Formula  Space group  System  Theory  Result
rhombohedral Sc2B  #166  on the lattice of Y2B  SOGGA  lowest optical phonon at the zone centre (negative if imaginary) 192.0 cm⁻¹
triclinic Zn2Ge2P2SbAs  #1  +2.4% biaxial strain in the (001) plane, other dimensions held  hybrid DFT (HSE06)  lowest optical phonon at the zone centre (negative if imaginary) 77.84 cm⁻¹
monoclinic AlSbF6  #12  -  DFT (r2SCAN)  lowest optical phonon at the zone centre (negative if imaginary) -49.19 cm⁻¹; mean electronic relative permittivity 2.377; long-wavelength refractive index (mean over directions) 1.542
hexagonal Ru2Si  #189  on the lattice of Co2Si  PET-OMat-S (machine-learned potential)  lowest optical phonon at the zone centre (negative if imaginary) 148.1 cm⁻¹